Computed values

Within PET-OMat-S (machine-learned potential), Mg$_{4}$La$_{2}$PtCu (Amm2) is found to have a formation enthalpy of -0.44 eV per atom.

Within HSE06, Zr$_{2}$TiVN$_{4}$ (R3m) (remark: doubtful: it includes the strain energy of another functional's geometry) is found to have a formation enthalpy of -1.56 eV per atom.

Y$_{5}$Fe$_{2}$ (C2/c) was studied in PBEsol, where its formation enthalpy equals 0.01 eV per atom.

SrPbSe$_{2}$ (R-3m) was studied in LDA (remark: doubtful: it includes the strain energy of another functional's geometry), where its formation enthalpy equals -1.41 eV per atom.

Within r2SCAN, Fe$_{13}$Co$_{2}$Pt (P4/mmm) is found to have a formation enthalpy of -0.13 eV per atom.

CdHgAsBr (Pmma) was studied in PET-MAD-S 1.6+D3(BJ) (machine-learned potential), where its formation enthalpy equals -0.51 eV per atom.

A nanosheet of CdGeBr$_{4}$ (C2/m) (1 layer) was studied in r2SCAN+rVV10, where its formation enthalpy equals -0.94 eV per atom.

Within LDA, Sr$_{2}$Ir$_{2}$Sn (C2/c) (remark: doubtful: it includes the strain energy of another functional's geometry) is found to have a formation enthalpy of -0.49 eV per atom.

Zr$_{5}$RuFe$_{4}$ (P4/mmm) was studied in r2SCAN (remark: doubtful), where its formation enthalpy equals -0.17 eV per atom.

Hf$_{2}$ZrVN$_{4}$ (R3m) was studied in HSE06 (remark: doubtful: it includes the strain energy of another functional's geometry), where its formation enthalpy equals -1.56 eV per atom.

RbTlIn2I3Cl (Pm) was studied in HSE06, where its formation enthalpy equals -0.97 eV per atom.

BaLuAgS$_{3}$ (Cmcm) was studied in MS0 (remark: doubtful: it includes the strain energy of another functional's geometry), where its formation enthalpy equals -1.73 eV per atom.

Within r2SCAN, stannite Ag2CdGeSe4 (I-42m) is found to have a formation enthalpy of -0.37 eV per atom.

Within MACE-MPA-0 (machine-learned potential), MoSi2-type Au$_{2}$Al is found to have a formation enthalpy of -0.31 eV per atom. Experimentally, Au2Al (γ) has a formation enthalpy of -104.7 kJ/mol.

Within MACE-MPA-0 (machine-learned potential), InSb5Te9 (Cm) (remark: doubtful: it includes the strain energy of another functional's geometry) is found to have a formation enthalpy of -0.17 eV per atom.

Sr$_{2}$InGa$_{3}$S$_{8}$ (P222) was studied in HSE06, where its formation enthalpy equals -1.23 eV per atom.